Within crystal optics for second-harmonic generation (r2SCAN+rVV10's bands, shifted to HSE06's gap), AlZnSbTe (space group Cc, monoclinic) (wavelength: 2090) is found to have a walk-off angle along the optimal phase-matching direction at 2090 nm of 0.7 degrees, a birefringence value (Δn) at λ = 2090 nm of 0.092 and a min. phase-matched λ2ω of 970 nm.